{"compound": "monoclinic NaSbS2", "space_group": "No. 15", "method": "DFT-r2SCAN", "static k value": 24.1}